Calculated properties

Within HSE06, the Cd_Sc defect in tetragonal MgScNO (space group P4/mmm) (1/8 substitution) is found to have a substitution energy E_sub of 7.33 eV.

rhombohedral W5Mo3 (space group R32) was studied in MACE-MPA-0 (machine-learned potential), where its modulus of rigidity (Hill average) equals 66.19 GPa, its Hill-averaged Young's modulus equals 183.0 GPa, its elastic stiffness c11 equals 345.1 GPa, its elastic stiffness c12 equals 205.0 GPa, its elastic stiffness c13 equals 231.3 GPa and its elastic stiffness c33 equals 315.4 GPa.

Zr-site vanadium in a sheet of ZrS2 (V doping level: 25%) was studied in HISS (remark: doubtful: the run may have ended in a false, metastable or unconverged electronic or spin state), where its calculated largest energy gap near the Fermi level equals 1.352 eV, its calculated ε(lowest unoccupied) − ε(highest occupied) equals 0.000 eV and its maximum atom-resolved spin moment equals 1.645 Bohr magnetons.

triclinic Mg2Hg4SeS5 (space group P1) was studied in PET-MAD-S 1.6 (machine-learned potential), where its compression modulus equals 54 GPa.

The Cu_Ag defect in monoclinic Ag2HgSnSe2Te2 (space group C2) (1/8 substitution) was studied in HSE06, where its calculated largest energy gap near the Fermi level equals 0.398 eV and its calculated ε(lowest unoccupied) − ε(highest occupied) equals 0.398 eV.

Within r2SCAN, tetragonal BaSr3Zn2 (space group P4mm) is found to have a density of states within about 0.2 eV of the Fermi energy of 0.826 states/eV per atom.

Within r2SCAN+SOC, TiMoAlN (space group P-3m1) is found to have a density of states within about 0.4 eV of the Fermi energy of 0.599 states/eV per atom.

Within r2SCAN+rVV10, triclinic TaMoCo3Al7 (space group P1) is found to have a density of states within about 0.4 eV of the Fermi energy of 0.660 states/eV per atom.